Computed values

crystal	symmetry	system	functional	remark	result
the aqueous oxidation of the Si-Ge bond of SiH2(GeH3)-GeH3 (a cluster model of SiGe) by HO2⁻	-	no further explicit waters, etchant at 1 mol/L, an alternative to the lowest path found, multistep oxidation	ωB97M-V/C-PCM//B3LYP-D4	this method missed its lab check; rough, as a constrained structure stands in for a saddle; with so few waters the barrier may be far off; ωB97M-V's barriers for Ge and SiGe are far above those from measured etch rates	Gibbs energy barrier at 25 °C (largest rise from the reactants or any minimum reached first) 45.7 kJ/mol
amorphous oxide with a metal composition of In:Ga:Zn = 2:1:1	-	O atom (bonded to 2 In and 2 Zn; 2.61 Å from the defect) at an O vacancy with one H 2.1 Å away (charge -1; as H on metal; the missing O was bonded to 2 Ga and 1 Zn; the metals nearest to the vacant site are Ga at 1.6 Å, Zn at 1.9 Å, Ga at 1.9 Å, Ga at 2.7 Å and Zn at 3.4 Å)	HSE06 on r2SCAN geometries	such values missed their lab check; a learned potential made the glass; it may ionize in a larger cell; metals trap two of the electrons, and in HSE06 such forms are almost never as stable as charge +1	quadrupole coupling C_Q of ¹⁷O 2.01 MHz
VN	No. 187	interstitial iridium diffusion	PBEsol on r2SCAN geometries	not checked against measurements; a lower path may be missing	migration barrier (along [001]) 0.99 eV; upper bound on the migration barrier (in all three dimensions) 1.31 eV; solution energy at the highest saddle (against bulk Ir) 14.48 eV
4H-SiC	-	nitrogen–carbon complex (N_C–C_Si), 4H polytype, charge 0, spin 1/2, on the hexagonal site of C and the quasi-cubic site of Si, about Cs symmetry, nucleus: Si with 4 C at 1.88 to 1.91 Å, 2.66 Å from the atom with the most spin	HSE06 hybrid DFT	the isotropic part lacks core polarization	isotropic ²⁹Si hyperfine coupling a -58.5 MHz; axial ²⁹Si hyperfine coupling b (A∥ = a + 2b) -3.86 MHz
TiTaN2	I41/amd	Sn on N's site, an ordered alloy	r2SCAN meta-GGA	not checked against measurements	solution energy (against bulk Sn and N2) 10.67 eV
reaction Ru(C6H6)(tmm)* → Ru(tmm)* + C6H6* on Ru(0001) precovered with 7.5 CO per nm²	-	1.59 nm² cell, tmm: trimethylenemethane	rev-vdW-DF2	this method missed its lab check on clean surfaces' barriers; any barrier to entering the layer is left out; DFT didn't follow the whole path	energy of the transition state relative to the gas-phase reactant -0.88 eV
a Si vacancy with added 3 H near the interface of SiO2 on 4H-SiC(11-20)	-	2.3 Å into the 4H-SiC from interface 1	HSE06 hybrid DFT	one site in one model; not checked against measurements	binding energy (positive if bound) relative to 3 free H atoms (Fermi level at the CBM of 4H-SiC) 11.64 eV
hydroxylated wurtzite ZnO(0001), with 5.6 bridging OH per nm²	-	surface Zn atom (bonded to 4 O; 1.3 Å below the adsorbate-free surface's top heavy atom; one of 3 alike) beside intact adsorbed Hf(NMe2)4, coverage 0.92 per nm²	HSE06 ΔSCF on r2SCAN+rVV10 geometries	its lab check passed, but had no case like this; the slab has an unscreened polarization field; the slab's own field lowers the top's lines by roughly 0.2 eV against the substrate's; a bond of the surface opens; less sure, as electrons probably drifted into a level that the hole pulls down	core-level Zn 2p3/2 binding-energy shift (relative to the substrate's own line) 0.55 eV
α-Al₂O₃	-	cobalt at an interstitial site (Coᵢ), q = +1, S = 2/2, n_def = 1×10²⁰ cm⁻³, without phonon–carrier scattering, orientational average	r2SCAN + T-matrix and Boltzmann transport	this method missed its lab check on dopants that give free carriers; the defect's scattering is probably a little low; leaves out scattering by the defect's spin or reorientation	reduction of the lattice thermal conductivity at 300 K 24 %; added thermal resistivity at 300 K 8.0 m K/kW
gaseous MoCl2(PMe3)2	-	name: dichlorobis(trimethylphosphine)molybdenum	binary-encounter-Bethe (BEB) theory on G0W0 levels//ωB97X-D3(BJ)	not checked against measurements; a ground state's spin is unsure	total electron-impact ionization cross section at 8 eV 0.343 Å²; total electron-impact ionization cross section at 10 eV 1.49 Å²; total electron-impact ionization cross section at 12 eV 4.23 Å²; total electron-impact ionization cross section at 15 eV 9.68 Å²; total electron-impact ionization cross section at 20 eV 19.7 Å²; total electron-impact ionization cross section at 30 eV 32.7 Å²
amorphous oxide with a metal composition of In:Ga:Zn = 3:1:1	-	In atom (bonded to 5 O; 3.00 Å from the defect) at interstitial H (charge -1; as a hydroxyl; nearest metals Zn at 2.4 Å, Zn at 2.7 Å, In at 2.7 Å, In at 2.9 Å and In at 2.9 Å)	LAK on r2SCAN geometries	such values missed their lab check, which had only other elements; a learned potential made the glass; metals trap two of the electrons, and in HSE06 such forms are almost never as stable as charge +1; includes a lasting rearrangement of the glass	quadrupole coupling C_Q of ¹¹⁵In 292 MHz
Hf₀.₅Zr₀.₅O₂-on-SiO₂ dielectric stack on the (001) surface of silicon	-	O atom (bonded to 1 H at 0.97 Å, 1 Si at 1.69 Å and 1 Zr at 2.21 Å; bonded to the added H; 0.6 Å into the amorphous SiO2 from the SiO2/Hf0.5Zr0.5O2 interface nearest the channel's lower face) at interstitial H (charge +1; 1.2 Å into the amorphous SiO2 from the SiO2/Hf0.5Zr0.5O2 interface nearest the channel's lower face) in a stack	HSE06 hybrid DFT	one small model of the interface	intrinsic-atomic-orbital (IAO) charge of O (ground state) -0.77 e